Computed values

ωB97M-V//ωB97X-D3(BJ) gives the gas-phase ion-pair formation e⁻ + SiPh(OMe) → SiPh⁺ + OCH3⁻ + e⁻ (remark: not checked against measurements) a thermochemical threshold energy at 0 K of 9.61 eV.
CCSD(T)//ωB97X-D3(BJ) gives the electron-attachment-induced cleavage of vapor-phase GaH2(NH2) into neutral GaH(NH2) and the atomic hydrogen anion (remark: not checked against measurements) a thermochemical threshold energy at 0 K of 2.78 eV.
r²SCAN-D4//ωB97X-D3(BJ) gives the gas-phase dissociative electron attachment e⁻ + GaCl2(OSiH3) → GaCl(OSiH3) + Cl⁻ (remark: not checked against measurements) a thermochemical threshold energy at 0 K of 0.55 eV.
ωB97M-V//ωB97X-D3(BJ) gives the gas-phase dissociative ionization e⁻ + SiCl3(OSiMe3) → SiCl2(OSiMe3) + Cl⁺ + 2 e⁻ (remark: not checked against measurements) a thermochemical threshold energy at 0 K of 17.90 eV.
r²SCAN-D4//ωB97X-D3(BJ) gives the gas-phase dissociative ionization e⁻ + SiCl(NMe2) → SiCl⁺ + NMe2 + 2 e⁻ (remark: not checked against measurements) a thermochemical threshold energy at 0 K of 11.29 eV.
PBE0-D3(BJ)//ωB97X-D3(BJ) predicts that the electron-attachment-induced cleavage of vapor-phase ClNO2 into neutral NO2 and the atomic chlorine anion (remark: not checked against measurements) has a thermochemical threshold energy at 0 K of -2.02 eV.
B2GP-PLYP-D3(BJ)//ωB97X-D3(BJ) predicts that the gas-phase dissociative ionization e⁻ + BaO → Ba⁺ + O + 2 e⁻ (remark: not checked against measurements) has a thermochemical threshold energy at 0 K of 10.69 eV.
B2GP-PLYP-D3(BJ)//ωB97X-D3(BJ) predicts that the ionizing collision of an electron with a free C2F4 molecule producing C2F3 + F⁺ + 2e (parent molecule: tetrafluoroethylene) (remark: this method's mean absolute error is over its lab check's limit) has a thermochemical threshold energy at 0 K of 22.74 eV.
B2GP-PLYP-D3(BJ)//ωB97X-D3(BJ) predicts that the gas-phase dissociative ionization e⁻ + GaMe2(nPr) → GaMe2 + nPr⁺ (rearranged) + 2 e⁻ (remark: not checked against measurements) has a thermochemical threshold energy at 0 K of 10.22 eV.
B2GP-PLYP-D3(BJ)//ωB97X-D3(BJ) predicts that F-atom loss on electron ionization of gaseous CF3OCF=CF2 (products: CF2OCFCF2⁺ + F + 2 e⁻) (parent molecule: perfluoro(methyl vinyl ether)) (remark: this method's mean absolute error is over its lab check's limit) has a thermochemical threshold energy at 0 K of 13.35 eV.
PBE0-D3(BJ)//ωB97X-D3(BJ) gives the neutral H loss channel in DEA to gaseous GaH2(NH3) leaving GaH(NH3)⁻ as a loosely bound complex (remark: not checked against measurements) a thermochemical threshold energy at 0 K of 1.96 eV.
r²SCAN-D4//ωB97X-D3(BJ) gives the gas-phase ion-pair formation e⁻ + nPr → CH3CH2CH⁺ (rearranged) + H⁻ + e⁻ (parent molecule: propyl radical) (remark: not checked against measurements) a thermochemical threshold energy at 0 K of 10.21 eV.
PBE0-D3(BJ)//ωB97X-D3(BJ) predicts that the gas-phase dissociative electron attachment e⁻ + AlMe2(OAc) → AlMe(OAc) + CH3⁻ (remark: not checked against measurements) has a thermochemical threshold energy at 0 K of 3.62 eV.
B2GP-PLYP-D3(BJ)//ωB97X-D3(BJ) predicts that the gas-phase dissociative ionization e⁻ + iPrCpH → C8H11⁺ (SMILES C[C](C)C1=CC=CC1) + H + 2 e⁻ (parent molecule: 1-isopropylcyclopentadiene) (remark: this method's mean absolute error is over its lab check's limit) has a thermochemical threshold energy at 0 K of 9.41 eV.
ωB97M-V//ωB97X-D3(BJ) predicts that dissociative ionization of gaseous SnF(OH) to SnF⁺ + OH + 2e⁻ by electron impact (remark: not checked against measurements) has a thermochemical threshold energy at 0 K of 11.33 eV.
ωB97M-V//ωB97X-D3(BJ) gives the gas-phase ion-pair formation e⁻ + ZrCl2(NEt2) → ZrCl(NEt2)⁺ (rearranged) + Cl⁻ + e⁻ (remark: not checked against measurements) a thermochemical threshold energy at 0 K of 7.58 eV.
PBE0-D3(BJ)//ωB97X-D3(BJ) predicts that the gas-phase dissociative ionization e⁻ + FeCp(SiH3)(CO)2 → FeCp(SiH3)(CO)⁺ (rearranged) + CO + 2 e⁻ (remark: not checked against measurements; the double hybrid and the other functionals disagree; a ground state's spin is unsure) has a thermochemical threshold energy at 0 K of 8.76 eV.
B2GP-PLYP-D3(BJ)//ωB97X-D3(BJ) predicts that the electron-attachment-induced cleavage of vapor-phase TeO2Cl2 into neutral TeOCl2 and the atomic oxygen anion (remark: not checked against measurements) has a thermochemical threshold energy at 0 K of 0.54 eV.
B2GP-PLYP-D3(BJ)//ωB97X-D3(BJ) gives the gas-phase ion-pair formation e⁻ + Mg(OAc) → Mg⁺ + OAc⁻ + e⁻ (remark: not checked against measurements) a thermochemical threshold energy at 0 K of 8.01 eV.
CCSD(T)//ωB97X-D3(BJ) gives the electron-attachment-induced cleavage of vapor-phase CHFCl2 into neutral CHFCl and the atomic chlorine anion (remark: not checked against measurements) a thermochemical threshold energy at 0 K of -0.12 eV.
ωB97M-V//ωB97X-D3(BJ) predicts that the electron-attachment-induced cleavage of vapor-phase MgFCl into neutral MgF and the atomic chlorine anion (remark: not checked against measurements) has a thermochemical threshold energy at 0 K of 1.21 eV.
r²SCAN-D4//ωB97X-D3(BJ) gives the gas-phase dissociative ionization e⁻ + SnCl3(OH) → SnCl3⁺ + OH + 2 e⁻ (remark: not checked against measurements) a thermochemical threshold energy at 0 K of 12.21 eV.
B2GP-PLYP-D3(BJ)//ωB97X-D3(BJ) gives the gas-phase DEA reaction C6F6 + e⁻ → C6F5⁻ + F (parent molecule: hexafluorobenzene) (remark: not checked against measurements) a thermochemical threshold energy at 0 K of 2.00 eV.
r²SCAN-D4//ωB97X-D3(BJ) predicts that the gas-phase dissociative electron attachment e⁻ + PH(OMe) → PH + OCH3⁻ (remark: not checked against measurements) has a thermochemical threshold energy at 0 K of 1.76 eV.